Calculated properties

Q: What does r2SCAN give for a neutral calcium-on-gallium antisite defect in Ga₂Pt₂CaBa (space group No. 164) (simulation box of 24 atoms)?
A: The average outward movement of the atoms coordinating the defect site is 0.193 Å and the largest displacement magnitude among host-lattice atoms is 0.364 Å.

Q: What does r²SCAN+D3(BJ) give for a neutral missing selenium atom (site 3 of 3) in Sn₂Hf₂S₅Se₃ (space group No. 6) (simulation box of 24 atoms)?
A: The average outward movement of the atoms coordinating the defect site is 0.041 Å and the largest displacement magnitude among host-lattice atoms is 0.077 Å.

Q: What does r2SCAN give for a neutral iron-on-gallium antisite defect in GaFe₃ (space group No. 223) (simulation box of 32 atoms)?
A: The average outward movement of the atoms coordinating the defect site is -0.024 Å and the largest displacement magnitude among host-lattice atoms is 0.025 Å.

Q: What does PBEsol give for a neutral missing nitrogen atom in InTiHf₂N (space group No. 123) (simulation box of 30 atoms)?
A: The average outward movement of the atoms coordinating the defect site is -0.043 Å and the largest displacement magnitude among host-lattice atoms is 0.098 Å.

Task: estimate the r2SCAN result for a neutral germanium-on-gallium antisite defect in Ga₆Ge₅ (space group No. 167) (simulation box of 44 atoms).
Answer: average outward movement of the atoms coordinating the defect site 0.020 Å and largest displacement magnitude among host-lattice atoms 0.136 Å

Q: What does PBEsol give for a neutral Fe-on-Si antisite (next to 1 Fe and 2 Si) in Fe2Hf3Si4 (space group C2/m) (36-atom cell)?
A: The average outward movement of the atoms coordinating the defect site is -0.052 Å and the largest displacement magnitude among host-lattice atoms is 0.102 Å.

Task: estimate the r2SCAN result for a neutral Sb vacancy (site 2 of 5) in InGa7As3Sb5 (space group Pm) (32-atom cell).
Answer: average outward movement of the atoms coordinating the defect site -0.651 Å and largest displacement magnitude among host-lattice atoms 2.973 Å

Q: What does PBEsol give for a neutral missing titanium atom (next to 8 Pd and 4 Ti) in Pd₃VTi₄ (space group No. 123) (simulation box of 32 atoms)?
A: The average outward movement of the atoms coordinating the defect site is -0.064 Å and the largest displacement magnitude among host-lattice atoms is 0.139 Å.

Q: What does r2SCAN give for a neutral iodine-on-sodium antisite defect in NaICl₂ (space group No. 166) (simulation box of 28 atoms)?
A: The average outward movement of the atoms coordinating the defect site is 0.500 Å and the largest displacement magnitude among host-lattice atoms is 0.879 Å.

Q: What does PBEsol give for a neutral Al-on-Ga antisite (site 1 of 4) in Ga4Al3As7 (space group Imm2) (28-atom cell)?
A: The average outward movement of the atoms coordinating the defect site is 0.001 Å and the largest displacement magnitude among host-lattice atoms is 0.004 Å.

Task: estimate the r2SCAN result for a neutral B-on-Co antisite in La2Rh3Co2B4 (space group Fmmm) (33-atom cell).
Answer: average outward movement of the atoms coordinating the defect site -0.102 Å and largest displacement magnitude among host-lattice atoms 0.108 Å

Q: What does r2SCAN give for a neutral missing rubidium atom in Cu₃K₂RbAs₂ (space group No. 166) (simulation box of 32 atoms)?
A: The average outward movement of the atoms coordinating the defect site is -0.006 Å and the largest displacement magnitude among host-lattice atoms is 0.247 Å.

Task: estimate the r2SCAN result for a neutral Bi vacancy (site 1 of 3) in RhAu2Bi4 (space group C2/m) (28-atom cell).
Answer: average outward movement of the atoms coordinating the defect site -0.034 Å and largest displacement magnitude among host-lattice atoms 1.000 Å

Task: estimate the r2SCAN result for a neutral missing osmium atom in osmium monosilicide (space group No. 221) (simulation box of 32 atoms).
Answer: average outward movement of the atoms coordinating the defect site -0.123 Å and largest displacement magnitude among host-lattice atoms 0.123 Å

Q: What does r2SCAN give for a neutral thallium-on-francium antisite defect in TlNaFr₂Cl₆ (space group No. 225) (simulation box of 40 atoms)?
A: The average outward movement of the atoms coordinating the defect site is -0.061 Å and the largest displacement magnitude among host-lattice atoms is 0.062 Å.

Q: What does r2SCAN give for a neutral missing lead atom (next to 3 Se and 3 Te) in Pb₈SSe₃Te₄ (space group No. 166) (simulation box of 32 atoms)?
A: The average outward movement of the atoms coordinating the defect site is 0.029 Å and the largest displacement magnitude among host-lattice atoms is 0.250 Å.

Q: What does r2SCAN give for a neutral antimony-on-zinc antisite defect in ZnSrSb₂ (space group No. 129) (simulation box of 32 atoms)?
A: The average outward movement of the atoms coordinating the defect site is 0.142 Å and the largest displacement magnitude among host-lattice atoms is 0.189 Å.

Q: What does r2SCAN give for a neutral missing arsenic atom (site 1 of 3) in AlGa₅As₆ (space group No. 157) (simulation box of 36 atoms)?
A: The average outward movement of the atoms coordinating the defect site is -0.228 Å and the largest displacement magnitude among host-lattice atoms is 0.369 Å.

Q: What does r2SCAN give for a neutral Ge vacancy (site 6 of 10) in Ge10Si5C (space group Pm) (64-atom cell)?
A: The average outward movement of the atoms coordinating the defect site is -0.357 Å and the largest displacement magnitude among host-lattice atoms is 0.502 Å.

Task: estimate the r²SCAN+D3(BJ) result for a neutral Se vacancy (site 4 of 8) in Ta3WSe8 (space group Cm) (36-atom cell).
Answer: average outward movement of the atoms coordinating the defect site 0.257 Å and largest displacement magnitude among host-lattice atoms 0.627 Å

Q: What does r²SCAN+rVV10 give for a neutral tungsten-on-tellurium antisite defect in ordered WSe₁.₅Te₀.₅ (space group No. 187) (simulation box of 48 atoms)?
A: The average outward movement of the atoms coordinating the defect site is -0.158 Å and the largest displacement magnitude among host-lattice atoms is 0.158 Å.

Q: What does r²SCAN+rVV10 give for a neutral missing selenium atom (site 4 of 4) in ZrHf₂S₂Se₄ (space group No. 156) (simulation box of 36 atoms)?
A: The average outward movement of the atoms coordinating the defect site is 0.057 Å and the largest displacement magnitude among host-lattice atoms is 0.057 Å.

Task: estimate the r2SCAN result for a neutral missing tungsten atom (next to 2 Ge and 8 Si) in MoW₃GeSi₇ (space group No. 44) (simulation box of 36 atoms).
Answer: average outward movement of the atoms coordinating the defect site -0.053 Å and largest displacement magnitude among host-lattice atoms 0.165 Å

Task: estimate the r2SCAN result for a neutral titanium-on-tantalum antisite defect (site 1 of 2) in NbTa₂TiC₃ (space group No. 160) (simulation box of 28 atoms).
Answer: average outward movement of the atoms coordinating the defect site -0.015 Å and largest displacement magnitude among host-lattice atoms 0.022 Å